DFT results

| formula | system | method | remark | mean effective coordination number of In | mean bond length of In [Å] | mean Bader charge of In [e] | mean change in the bond vectors far from the dopants [Å] |
|---|---|---|---|---|---|---|---|
| (10-10)-cut slab of B4 (wurtzite, P63mc) AlN with 6 cationic layers and vacuum on both sides | 1 In_Al in a bare 3×2 cell of 92 Å², dopants in the first subsurface cation layer | r2SCAN+rVV10 | not checked against measurements | 3.9 | 2.109 | 1.51 | 0.00 |